First-principles data

[DFT (r2SCAN)] Ni3Rh2Te8 (space group C2/m): average Bader volume of Ni = 12.4 Å^3, average Bader volume of Rh = 17.9 Å^3, average Bader volume of Te = 27.2 Å^3
[DFT (r2SCAN)] Ba4B2ON4 (space group Cmce, no. 64): average Bader volume of Ba = 25.2 Å^3, average Bader volume of B = 3.4 Å^3, average Bader volume of O = 14.9 Å^3, average Bader volume of N = 22.2 Å^3
[DFT (r2SCAN)] Ba2MgIn6 (space group P-3m1, no. 164): average Bader volume of Ba = 29.4 Å^3, average Bader volume of Mg = 10.1 Å^3, average Bader volume of In = 33.2 Å^3
[DFT (r2SCAN)] Sr2Pt4Zn3In (space group P-4m2, no. 115): average Bader volume of Sr = 18.1 Å^3, average Bader volume of Pt = 26.0 Å^3, average Bader volume of Zn = 14.3 Å^3, average Bader volume of In = 19.1 Å^3